DFT results

Q: What does mBEEF give for a (110)-oriented surface of Nb₄Mo [I4/m, tetragonal] (10.3 Å thick layer)?
A: The density of electronic states g(E) within roughly 0.2 eV on either side of the Fermi level is 1.039 states/eV per atom.

Q: What does DFT-PBEsol give for the neutral point defect V_{Sn} in Pb₂Sn₂S₃Te [P1̄, triclinic] (32-atom supercell)?
A: The calculated energy gap between occupied and unoccupied states is 0.000 eV.

Task: estimate the DFT-r2SCAN result for a (110)-oriented surface of MgHfPt₂Sb₂ [I4̄2d, tetragonal] (8.9 Å thick layer).
Answer: E_vac − E_F 4.13 eV

Q: What does DFT-HSE06 give for the (311) surface of Sr2Rh [Fm-3m] (10.9 Å film) (remark: doubtful: the cells may differ in a second way, such as a distortion that only some of them made, so their differences needn't come from the stated change)?
A: The density of electronic states g(E) within roughly 0.2 eV on either side of the Fermi level is 0.548 states/eV per atom.

Q: What does DFT-r2SCAN give for the (001) surface of Ta3Nb2C5 [Immm] (15.7 Å film)?
A: The density of electronic states g(E) within roughly 0.2 eV on either side of the Fermi level is 0.354 states/eV per atom.

Task: estimate the WC result for the point defect Te_{S} (site 4 of 4) in K₄PdP₂S₈ [P1̄, triclinic] (1 in every 16 substituted) (remark: doubtful: it includes the strain energy of another functional's geometry).
Answer: substitutional energy 1.01 eV

Q: What does DFT-HSE06 give for the neutral point defect As_{S} (site 1 of 2) in AgSAsO [P2₁, monoclinic] (32-atom supercell, referenced to the pure elements) (remark: doubtful: it includes the strain energy of another functional's geometry)?
A: The defect formation enthalpy ΔH_f is 1.70 eV.

Task: estimate the DFT (LDA) result for a (112̄0)-oriented surface of Cd₃S₂Te [P3m1, trigonal] (10.7 Å thick layer) (remark: doubtful: it includes the strain energy of another functional's geometry).
Answer: surface energy per unit area 0.36 J m⁻²

Task: estimate the PBEsol+DMFT result for ZrRu₂Si₂ [I4/mmm, tetragonal].
Answer: largest screened d-shell local moment in the paramagnetic phase 0.000 μB, highest instantaneous on-site magnetic moment of the d electrons 1.417 μB and mass enhancement factor 1.069

Task: estimate the SG4 result for the point defect S_{As} in β-As₂Te₃ (1 in every 14 substituted) (remark: doubtful: it includes the strain energy of another functional's geometry).
Answer: substitutional energy 1.31 eV

Q: What does r²SCAN+D3(BJ) give for BeAl₆P₂As₅ [C2, monoclinic] (closely spaced dopants) (remark: doubtful: it includes the strain energy of another functional's geometry)?
A: The defect–defect interaction energy (negative if attractive) is 0.042 eV.

Q: What does EAM (force field) give for a (110)-oriented surface of Fe₄Pt₄Ni [I4/mmm, tetragonal] (11.4 Å thick layer)?
A: The surface energy per unit area is 2.49 J m⁻².